Calculated properties

crystal	space group	system	theory	remark	result
ScAl3	Pm-3m	L12 structure, in shear on (111) along [1-10], other stresses relaxed	DFT (PBEsol)	-	true stress in shear at 19.7% strain 7.74 GPa; true stress in shear at 21% strain 7.72 GPa; true stress in shear at 21.9% strain 7.61 GPa; true stress in shear at 22.8% strain 7.30 GPa; true stress in shear at 24.5% strain 6.17 GPa
amorphous SiO2 (densified)	-	one NO molecule, at one cell's lowest site, centred 2.96 Å from the nearest atom of the undisturbed glass, closest contact N to O 2.88 Å	PBE0-D3(BJ) on r2SCAN+rVV10 geometries	not checked against measurements; the glass is a bond-switching model; the search can miss sites where the gas takes an electron or reacts	E_sol (vs. free gas, < 0 if bound) -0.24 eV